When a freestanding Hf0.5Zr0.5O2 membrane with (011) faces and 8 cation layers, derived from the polar oIII polymorph (Pca2_1) (polarization along c, alternating Hf and Zr planes, 3 O per 37 Å² cell on each surface replaced by 2 F each) is calculated with one-shot HSE06 on r²SCAN+rVV10 orbitals and geometries (remark: not checked against measurements), the parent bulk phase energy with the monoclinic (P21/c) bulk set to zero is 66.1 meV per cation.
When a free-standing HfO2 slab (parent phase: antipolar orthorhombic Pbca, orientation: (201), cation layers: 3) (indices defined for lattice constants 10.0, 5.2, 5.0 Å, nothing adsorbed) is calculated with one-shot HSE06 on r²SCAN+rVV10 orbitals and geometries (remark: not checked against measurements), the parent bulk phase energy with the monoclinic (P21/c) bulk set to zero is 56.9 meV per cation.
When a freestanding ZrO2 membrane with (100) faces and 2 cation layers, derived from the polar oIII polymorph (Pca2_1) (polarization axis c, lattice free to relax in plane, areas based on the as-cleaved geometry, adsorbate-free) is calculated with r²SCAN+rVV10 (remark: not checked against measurements), the parent bulk phase energy with the monoclinic (P21/c) bulk set to zero is 34.8 meV per cation.